Computed values

Crystal; Space group; Functional; Average formation energy E_f for a vacancy set [eV]
Cu4La3; Cmcm; r2SCAN; 0.87
BiTh; Fm-3m; r²SCAN+rVV10; 1.26
CaMg4Zn; Pmma; r2SCAN; 0.87
Al2InNi5; Cmmm; r2SCAN; 0.92
BiNi2Nd5; I4/mcm; r2SCAN; 0.72
Co3GeSi2; P6/mmm; r2SCAN; 2.03
Zn2Cu3La2; Cmcm; r2SCAN; 0.97
AlCo2Sc2; Immm; r2SCAN; 1.92
FeY6Sb2; P-62m; r2SCAN; 1.44
Ni9U2Ho; R-3m; r2SCAN; 1.08
Al5Co2; P63/mmc; r2SCAN; 1.22
Ir2MnTa; Fm-3m; r2SCAN; 0.82